First-principles data

According to r²SCAN+rVV10 shifted to the HSE06 gap, triclinic C₁₂H₈IN₃ [P1̄] has a refractive index at 589 nm (at 16° from a) of 1.71, a refractive index at 589 nm (at 34° from b) of 2.25 and a refractive index at 589 nm (at 45° from c) of 2.29.
At the r²SCAN+rVV10 level, trigonal YScTe₂ [P3̄m1] shows a permittivity at 633 nm (ε1) of -0.80 and a permittivity at 633 nm (ε2) of 5.4.
At the r²SCAN+U level, triclinic Cu₃Cr₂O₈ [P1̄] shows a bulk over shear modulus of 2.40, a longitudinal sound speed of 5.26 km/s, a transverse sound speed of 2.72 km/s, a mean sound speed of 3.05 km/s, a Debye temperature of 399 K and a minimum lattice thermal conductivity of 1.2 W/(m K).
According to DFT-HSE06, orthorhombic AcTeCl [Pnma] has a theoretical band gap of 1.94 eV.